[r2SCAN+rVV10] a parallel bilayer of H-WTe2 on ZrS2 with its upper layer shifted 5/6 of the cell's long diagonal from AbC CaC stacking, sites lettered from the bottom, anions in capitals, strained to a common lattice, AbC AbA is at 1/3 (remark: not checked against measurements; rough, as the gap is nearly or fully closed): energy relative to AbC AbA stacking = 52.28 meV per unit cell, interlayer separation measured between the facing planes of atoms = 3.601 Å, change in electrostatic potential from the bottom vacuum to the top vacuum = 461.9 mV